Simulation summary

Zr7N8 (P-1) was studied in r²SCAN, where its colour CIELAB (L*) equals 68, its colour CIELAB (a*) equals 22, its colour CIELAB (b*) equals 38 and its colour CIELAB (C*) equals 44.